First-principles data

transition-state theory on PBE0-D3(BJ) run on gas-phase reaction Si2H6 + HF → SiH3F + SiH4 (remark: not checked against measurements; the barrier from the reactants' complex may be much higher) finished: log10 k_eff (s⁻¹) per molecule at 100 Pa co-reactant pressure and 200 °C = -11.8, log10 k_eff (s⁻¹) per molecule at 100 Pa co-reactant pressure and 300 °C = -9.1, log10 k_eff (s⁻¹) per molecule at 100 Pa co-reactant pressure and 400 °C = -7.2
transition-state theory on CCSD(T)//PBE0-D3(BJ) run on gas-phase reaction NiCl2 + SiH4 → NiHCl + SiH3Cl (remark: not checked against measurements; the saddle lies below the separated products; the program warned about an electronic state; a large T1 diagnostic; oxidative addition wasn't searched) finished: log10 k_eff (s⁻¹) per molecule at 100 Pa co-reactant pressure and 200 °C = -1.2, log10 k_eff (s⁻¹) per molecule at 100 Pa co-reactant pressure and 300 °C = -0.2, log10 k_eff (s⁻¹) per molecule at 100 Pa co-reactant pressure and 400 °C = 0.5
transition-state theory on CCSD(T)//PBE0-D3(BJ) run on gas-phase reaction SiH3(NsBu2) + H2O → SiH2(NsBu2)(OH) + H2 (remark: not checked against measurements; the barrier from the reactants' complex may be much higher) finished: log10 k_eff (s⁻¹) per molecule at 100 Pa co-reactant pressure and 200 °C = -14.0, log10 k_eff (s⁻¹) per molecule at 100 Pa co-reactant pressure and 300 °C = -11.3, log10 k_eff (s⁻¹) per molecule at 100 Pa co-reactant pressure and 400 °C = -9.4
transition-state theory on ωB97M(2)//PBE0-D3(BJ) run on gas-phase reaction In(NEt2)3 + H2O → In(NEt2)2(OH) + HNEt2 (remark: not checked against measurements; the saddle lies below the separated products; the reactants first form a complex; the barrier from the reactants' complex may be much higher) finished: log10 k_eff (s⁻¹) per molecule at 100 Pa co-reactant pressure and 200 °C = 6.7, log10 k_eff (s⁻¹) per molecule at 100 Pa co-reactant pressure and 300 °C = 5.8, log10 k_eff (s⁻¹) per molecule at 100 Pa co-reactant pressure and 400 °C = 5.2
transition-state theory on r2SCAN-D4//PBE0-D3(BJ) run on gas-phase reaction AlH3 + H2O → AlH2(OH) + H2 (remark: not checked against measurements; the reactants first form a complex; the barrier from the reactants' complex may be much higher; at the collision or kT/h limit) finished: log10 k_eff (s⁻¹) per molecule at 100 Pa co-reactant pressure and 200 °C = 7.1, log10 k_eff (s⁻¹) per molecule at 100 Pa co-reactant pressure and 300 °C = 7.0
transition-state theory on PBE0-D3(BJ) run on gas-phase reaction BiCl3 + HF → BiFCl2 + HCl (remark: not checked against measurements; the saddle lies below the separated products; the barrier from the reactants' complex may be much higher) finished: log10 k_eff (s⁻¹) per molecule at 100 Pa co-reactant pressure and 200 °C = -0.7, log10 k_eff (s⁻¹) per molecule at 100 Pa co-reactant pressure and 300 °C = 0.0, log10 k_eff (s⁻¹) per molecule at 100 Pa co-reactant pressure and 400 °C = 0.4
transition-state theory on r2SCAN-D4//PBE0-D3(BJ) run on the gas-phase reaction InCp3 + H2O → InCp2(OH) + CpH (remark: not checked against measurements; the saddle lies below the separated products; the barrier from the reactants' complex may be much higher) finished: log10 k_eff (s⁻¹) per molecule at 100 Pa co-reactant pressure and 200 °C = 0.6, log10 k_eff (s⁻¹) per molecule at 100 Pa co-reactant pressure and 300 °C = 0.7, log10 k_eff (s⁻¹) per molecule at 100 Pa co-reactant pressure and 400 °C = 0.8
transition-state theory on CCSD(T)//PBE0-D3(BJ) run on gas-phase reaction SiH(NMe2)3 + NH3 → SiH(NH2)(NMe2)2 + HNMe2 (remark: not checked against measurements; the barrier from the reactants' complex may be much higher) finished: log10 k_eff (s⁻¹) per molecule at 100 Pa co-reactant pressure and 200 °C = -11.0, log10 k_eff (s⁻¹) per molecule at 100 Pa co-reactant pressure and 300 °C = -8.8, log10 k_eff (s⁻¹) per molecule at 100 Pa co-reactant pressure and 400 °C = -7.3
transition-state theory on CCSD(T)//PBE0-D3(BJ) run on gas-phase reaction RuF5 + SiH4 → RuHF4 + SiH3F (remark: not checked against measurements; the reactants first form a complex; oxidative addition wasn't searched) finished: log10 k_eff (s⁻¹) per molecule at 100 Pa co-reactant pressure and 400 °C = 6.8
transition-state theory on PBE0-D3(BJ) run on gas-phase reaction Te(NEtMe)2 + H2O → Te(NEtMe)(OH) + HNEtMe (remark: not checked against measurements; the barrier from the reactants' complex may be much higher) finished: log10 k_eff (s⁻¹) per molecule at 100 Pa co-reactant pressure and 200 °C = -0.8, log10 k_eff (s⁻¹) per molecule at 100 Pa co-reactant pressure and 300 °C = -0.3, log10 k_eff (s⁻¹) per molecule at 100 Pa co-reactant pressure and 400 °C = 0.1
transition-state theory on ωB97M-V//PBE0-D3(BJ) run on the gas-phase reaction MoCp(allyl)(CO)2 + NH3 → MoCp(NH2)(CO)2 + propene (remark: not checked against measurements; the barrier from the reactants' complex may be much higher) finished: log10 k_eff (s⁻¹) per molecule at 100 Pa co-reactant pressure and 200 °C = -11.9, log10 k_eff (s⁻¹) per molecule at 100 Pa co-reactant pressure and 300 °C = -9.4, log10 k_eff (s⁻¹) per molecule at 100 Pa co-reactant pressure and 400 °C = -7.6
transition-state theory on ωB97M(2)//PBE0-D3(BJ) run on gas-phase reaction Sc(OEt)3 + H2O → Sc(OH)(OEt)2 + EtOH (remark: not checked against measurements; the saddle lies below the separated products; the reactants first form a complex; the barrier from the reactants' complex may be much higher) finished: log10 k_eff (s⁻¹) per molecule at 100 Pa co-reactant pressure and 400 °C = 6.4